Simulation summary

the aqueous species Y(C4H5O6)(H2O)6²⁺ (dodecahedral, singlet, ligand bound by 1 alcohol OH and 1 carboxyl O, protonated at alcohol O, carboxyl O and coordinated alcohol O; ligand, in any protonation state: L-tartrate) was studied in B3LYP-D4/C-PCM with 12 explicit outer waters, where its average Y–O(carboxyl) bond length equals 2.331 Å, its average yttrium–alcohol OH bond length equals 2.421 Å, its mean bond length ⟨Y–O_w⟩ equals 2.406 Å, its n_HB donated to outer-shell waters equals 9 and its count of accepted hydrogen bonds from outer-sphere water equals 4.